Q: What does DFT-PBEsol give for the band of the symmetric C-H stretch of CH2 bonded to C and Mo (one mode per cell) at the reacting site after the step O-MoCl4* + AlEt3 → O-MoEtCl3* + AlEt2Cl (earlier: MoCl5 binds at O-H and loses Cl as HCl) on α-cristobalite SiO2(101) with 4.9 single silanols per nm² (1.6 nm² cell) (remark: such values missed their lab check in r2SCAN+rVV10; another conformer than in r2SCAN+rVV10; the product may have lower forms)?
A: The harmonic frequency is 2946 1/cm.